Calculated properties

| compound | space group | functional | mixing enthalpy with respect to F-43m HgSe and F-43m CdSe [meV/atom] |
|---|---|---|---|
| tetragonal Cd1 Hg1 Se2 | P-4m2 | Stillinger-Weber (force field) | 0.091 |